Relaxed structures from a DFT study of XeF2 adsorbed on bare hexagonal La2O3(0001)

They can include metastable forms and reference structures, such as a clean host or a free molecule. Learned potentials proposed many of the starting structures, and made any amorphous part.

A slab (F2La36O54Xe), relaxed in r2SCAN+rVV10 with the first 45 atoms held:
93
Lattice="11.7859 0 0 -5.893 10.2069 0 0 0 31" pbc="T T F"
O 1.963 1.134 5
O 5.891 1.134 5
O 9.82 1.134 5
O -0.001 4.536 5
O 3.927 4.536 5
O 7.856 4.536 5
O -1.966 7.938 5
O 1.963 7.938 5
O 5.891 7.938 5
La -0.001 2.267 5.603
La 3.928 2.267 5.603
La 7.856 2.267 5.603
La -1.965 5.67 5.603
La 1.963 5.67 5.603
La 5.892 5.67 5.603
La -3.93 9.072 5.603
La -0.001 9.072 5.603
La 3.928 9.072 5.603
O 3.926 0 7.106
O 7.855 0 7.106
O 11.784 0 7.106
O 1.962 3.402 7.106
O 5.891 3.402 7.106
O 9.819 3.402 7.106
O -0.002 6.805 7.106
O 3.926 6.805 7.106
O 7.855 6.805 7.106
La 1.96 1.131 8.585
La 5.888 1.131 8.585
La 9.817 1.131 8.585
La -0.005 4.533 8.585
La 3.924 4.533 8.585
La 7.853 4.533 8.585
La -1.969 7.936 8.585
La 1.96 7.936 8.585
La 5.888 7.936 8.585
O -0.004 2.265 9.241
O 3.924 2.265 9.241
O 7.853 2.265 9.241
O -1.968 5.668 9.241
O 1.96 5.668 9.241
O 5.889 5.668 9.241
O -3.933 9.07 9.241
O -0.004 9.07 9.241
O 3.924 9.07 9.241
O 1.954 1.129 11.016
O 5.89 1.122 11.04
O 9.815 1.142 11.04
O -0.016 4.528 11.037
O 3.933 4.527 10.995
O 5.896 7.923 10.991
O -1.954 7.952 11.03
O 7.875 4.515 11.065
O 1.934 7.953 11.075
La 0.028 2.249 11.68
La 7.827 2.244 11.667
La 3.895 2.279 11.708
La 1.991 5.639 11.676
La -1.97 5.715 11.656
La 5.872 5.679 11.723
La -3.962 9.076 11.711
La -0.027 9.086 11.671
La 3.968 9.057 11.69
O 2.032 3.419 13.14
O 9.7 3.509 13.098
O 3.922 6.764 13.083
O 5.921 10.046 13.139
O 3.903 0.034 13.164
O 7.926 0.056 13.242
O 5.85 3.432 13.2
O -0.037 6.733 13.213
O -3.925 6.808 13.183
O -1.063 2.79 13.898
La 1.91 7.926 14.545
La 5.825 1.154 14.663
La 3.891 4.529 14.749
La -1.984 7.949 14.662
La 1.947 1.138 14.814
La 7.763 4.605 14.779
La 0.039 4.766 14.788
La 5.9 8.07 14.823
La 9.568 0.914 14.898
O -0.014 9.087 15.217
O 3.936 2.246 15.325
O 7.759 2.309 15.347
O 5.857 5.727 15.329
O 2.014 5.775 15.302
O 3.793 8.894 15.34
O -3.835 9.066 15.326
O -2.022 5.7 15.357
F -0.112 0.558 15.945
F 1.064 3.019 15.975
Xe -1.643 3.005 18.139

A slab (F2La36O54Xe), relaxed in r2SCAN+rVV10 with the first 45 atoms held:
93
Lattice="11.7859 0 0 -5.893 10.2069 0 0 0 31" pbc="T T F"
O 1.963 1.134 5
O 5.891 1.134 5
O 9.82 1.134 5
O -0.001 4.536 5
O 3.927 4.536 5
O 7.856 4.536 5
O -1.966 7.938 5
O 1.963 7.938 5
O 5.891 7.938 5
La -0.001 2.267 5.603
La 3.928 2.267 5.603
La 7.856 2.267 5.603
La -1.965 5.67 5.603
La 1.963 5.67 5.603
La 5.892 5.67 5.603
La -3.93 9.072 5.603
La -0.001 9.072 5.603
La 3.928 9.072 5.603
O 3.926 0 7.106
O 7.855 0 7.106
O 11.784 0 7.106
O 1.962 3.402 7.106
O 5.891 3.402 7.106
O 9.819 3.402 7.106
O -0.002 6.805 7.106
O 3.926 6.805 7.106
O 7.855 6.805 7.106
La 1.96 1.131 8.585
La 5.888 1.131 8.585
La 9.817 1.131 8.585
La -0.005 4.533 8.585
La 3.924 4.533 8.585
La 7.853 4.533 8.585
La -1.969 7.936 8.585
La 1.96 7.936 8.585
La 5.888 7.936 8.585
O -0.004 2.265 9.241
O 3.924 2.265 9.241
O 7.853 2.265 9.241
O -1.968 5.668 9.241
O 1.96 5.668 9.241
O 5.889 5.668 9.241
O -3.933 9.07 9.241
O -0.004 9.07 9.241
O 3.924 9.07 9.241
O 1.963 1.137 11.017
O 5.875 1.107 11.026
O 9.816 1.143 11.037
O -0.012 4.533 11.036
O 3.937 4.531 10.997
O 7.877 4.527 11.047
O -1.964 7.937 11.038
O 5.905 7.936 11.007
O 1.934 7.946 11.08
La 7.805 2.247 11.649
La 0.028 2.247 11.681
La 3.907 2.285 11.718
La 1.99 5.634 11.694
La -1.965 5.696 11.666
La 5.874 5.668 11.719
La -3.95 9.094 11.711
La -0.035 9.081 11.671
La 3.963 9.059 11.671
O 2.099 3.45 13.142
O 9.623 3.457 13.072
O 3.975 6.833 13.09
O 7.887 0.054 13.209
O 5.909 3.385 13.166
O 7.821 6.793 13.212
O -2.003 10.179 13.152
O 5.902 10.179 13.156
O -0.021 6.697 13.263
O -1.015 2.975 13.871
La 1.954 7.999 14.548
La 5.893 1.128 14.659
La 5.869 7.929 14.725
La -2.018 7.968 14.677
La 9.665 0.987 14.756
La 1.948 1.14 14.827
La 3.809 4.446 14.835
La 7.761 4.566 14.784
La 0.084 4.858 14.924
O -0.024 9.063 15.227
O 3.994 2.168 15.286
O 5.824 5.646 15.334
O 2.065 5.894 15.337
O 3.884 8.984 15.295
O -3.93 9.064 15.305
O 7.821 2.288 15.356
O -2.033 5.711 15.383
F -0.138 1.167 15.981
F 1.544 3.273 15.96
Xe 2.618 0.764 18.518

A slab (F2La36O54Xe), relaxed in r2SCAN+rVV10 with the first 45 atoms held:
93
Lattice="11.7859 0 0 -5.893 10.2069 0 0 0 31" pbc="T T F"
O 1.963 1.134 5
O 5.891 1.134 5
O 9.82 1.134 5
O -0.001 4.536 5
O 3.927 4.536 5
O 7.856 4.536 5
O -1.966 7.938 5
O 1.963 7.938 5
O 5.891 7.938 5
La -0.001 2.267 5.603
La 3.928 2.267 5.603
La 7.856 2.267 5.603
La -1.965 5.67 5.603
La 1.963 5.67 5.603
La 5.892 5.67 5.603
La -3.93 9.072 5.603
La -0.001 9.072 5.603
La 3.928 9.072 5.603
O 3.926 0 7.106
O 7.855 0 7.106
O 11.784 0 7.106
O 1.962 3.402 7.106
O 5.891 3.402 7.106
O 9.819 3.402 7.106
O -0.002 6.805 7.106
O 3.926 6.805 7.106
O 7.855 6.805 7.106
La 1.96 1.131 8.585
La 5.888 1.131 8.585
La 9.817 1.131 8.585
La -0.005 4.533 8.585
La 3.924 4.533 8.585
La 7.853 4.533 8.585
La -1.969 7.936 8.585
La 1.96 7.936 8.585
La 5.888 7.936 8.585
O -0.004 2.265 9.241
O 3.924 2.265 9.241
O 7.853 2.265 9.241
O -1.968 5.668 9.241
O 1.96 5.668 9.241
O 5.889 5.668 9.241
O -3.933 9.07 9.241
O -0.004 9.07 9.241
O 3.924 9.07 9.241
O 1.958 1.133 11.031
O 5.893 1.134 11.028
O 9.814 1.13 11.035
O -0.001 4.535 11.015
O 3.924 4.533 11.022
O 7.85 4.532 11.035
O -1.968 7.934 11.03
O 1.96 7.936 11.023
O 5.887 7.935 11.021
La -0.008 2.274 11.678
La 3.928 2.266 11.685
La 7.853 2.265 11.692
La -1.962 5.66 11.678
La 1.962 5.669 11.682
La 5.881 5.67 11.685
La -3.935 9.069 11.675
La -0.002 9.073 11.685
La 3.922 9.063 11.685
O -1.94 3.416 13.138
O 1.958 3.408 13.157
O 5.866 3.409 13.169
O 0.002 6.796 13.157
O 3.924 6.801 13.159
O 7.844 6.814 13.174
O -1.979 10.198 13.158
O 1.956 10.18 13.169
O 5.895 10.19 13.174
La 1.951 1.128 14.63
La -1.976 7.93 14.631
La 5.902 1.139 14.706
La 9.83 1.123 14.657
La -0.003 4.534 14.663
La 3.923 4.531 14.668
La 7.852 4.549 14.657
La 1.956 7.936 14.669
La 5.896 7.94 14.689
O 7.882 2.282 15.208
O -0.003 2.264 15.26
O 3.895 2.257 15.279
O -1.969 5.669 15.26
O 1.961 5.669 15.271
O 5.886 5.67 15.274
O -0.026 9.049 15.281
O -3.916 9.08 15.302
O 3.925 9.067 15.273
F 5.815 1.09 17.331
Xe 4.176 0.138 18.083
F -3.284 9.433 18.886
